{"compound": "orthorhombic VCuRb2S4", "space_group": "Fddd", "system": "for T = 300 K", "method": "r2SCAN+rVV10", "cubic-to-harmonic force ratio in percent at classical thermal displacements": 20, "100 × τ_4ph⁻¹/τ_total⁻¹ for heat-carrying modes": 14, "percentage of κ_lat carried by phonon coherences": 11}
{"compound": "Pd5Au2In", "space_group": "I4/mmm", "method": "PBEsol + spin-orbit coupling", "(1/ρ)(dρ/dT) at 300 K [% per K]": 0.35, "volume resistivity at 77 K [uOhm cm]": 1.9, "8 nm wire resistivity at 300 K along the best of three axes [uOhm cm]": 32, "current-weighted electron mean free path at 300 K [nm]": 22, "Drude scattering time τ at 300 K [fs]": 34, "Wiedemann–Franz electronic thermal conductivity at 300 K [W m⁻¹ K⁻¹]": 72}
{"compound": "cubic BeZn3Se4", "space_group": "P-43m", "system": "holes in the valence band", "method": "r2SCAN + spin-orbit coupling", "thermopower at 600 K for a doping level of 1e+18 cm⁻³ [uV/K]": 625, "thermopower at 600 K for a doping level of 1e+19 cm⁻³ [uV/K]": 428, "thermopower at 600 K for a doping level of 1e+20 cm⁻³ [uV/K]": 238, "thermopower at 600 K for a doping level of 1e+21 cm⁻³ [uV/K]": 98}
{"compound": "monoclinic ZrCu2Te2Se", "space_group": "C2/m", "method": "HSE06 + spin-orbit coupling", "intrinsic carrier concentration at 300 K [cm^-3]": 1.5e+14, "intrinsic carrier concentration at 600 K [cm^-3]": 1.5e+17, "intrinsic carrier concentration at 900 K [cm^-3]": 2e+18}
{"compound": "Mg2(SO3)(SO4)", "space_group": "P-1", "method": "DFT-r2SCAN", "static relative permittivity": 5.6}
{"compound": "rhombohedral Ag2GeTeO6", "space_group": "R3", "method": "DFT-r2SCAN", "V/N [A^3/atom]": 12.9}
{"compound": "orthorhombic silicon disulfide", "method": "DFT-HSE06", "high-frequency dielectric constant": 3.84, "refractive index": 1.96, "birefringence magnitude": 0.350, "reflectance in the transparent region below the gap": 0.105, "clamped-ion polarisability [Å³ per formula unit]": 8.48}
{"compound": "trigonal BaSiTeO6", "space_group": "P-31c", "system": "for T = 600 K", "method": "DFT-r2SCAN", "κL,a [W m⁻¹ K⁻¹]": 5.0, "κph ∥ b [W m⁻¹ K⁻¹]": 5.0, "c-axis phonon thermal conductivity kph [W m⁻¹ K⁻¹]": 2.4}